Compound  Space group  System  Theory  Remark  Result
Al4InAsSb4  R3m  Mg replacing In (MgIn), substitution level 1/4  SevenNet-0 (machine-learned potential)  -  substitution energy -0.53 eV
AlFe2Mn  Fm-3m  -  r2SCAN+rVV10  not the ground state  density of states within about 0.4 eV of the Fermi energy 0.958 states/eV per atom; spin polarization near the Fermi level -43.37 %; highest spin magnetic moment among all atomic sites 2.693 μ_B
NbWGeSi3  P4mm  neutral Si-on-Nb antisite, 24-atom cell, from the pure elements  MACE-MPA-0 (machine-learned potential)  -  formation energy E_f 3.60 eV
(010) MoSc5N6 surface  C2/m  thickness t = 14.0 Å  r2SCAN+SOC  -  density of states within about 0.2 eV of the Fermi energy 0.440 states/eV per atom
(101) In3Sc2Sr surface  P4/mmm  thickness t = 10.4 Å  DFT (PBEsol)  -  workfunction 3.41 eV
Mo5W4Nb  P4/mmm  neutral Nb-site vacancy (VNb), 40-atom simulation cell, with respect to the elemental phases  r2SCAN+SOC  doubtful: it includes the strain energy of another functional's geometry  formation energy E_f 4.47 eV
(001) W5V4 surface  C2/m  thickness t = 19.5 Å  DFT (r2SCAN)  -  γ_surf 3.80 J/m^2
(11-20) NiSiP2 surface  P3m1  thickness t = 6.9 Å  DFT (PBEsol)  -  workfunction 5.04 eV
strontium tungsten oxide  -  thin film exposing the (010) face, ~12 Å thick, indexed on the ordered crystal's axes, outermost O replaced by S  DFT (PBEsol)  -  electron affinity χ 4.42 eV
Rh7Ir2  P-31m  -  HSEsol  -  density of states within about 0.4 eV of the Fermi energy 0.894 states/eV per atom
ZnCd4STe4  C2  -  hybrid DFT (HSE06)  -  calculated electronic band gap 1.47 eV
In6NiRh5  P2/m  -  WC  -  density of states within about 0.4 eV of the Fermi energy 0.449 states/eV per atom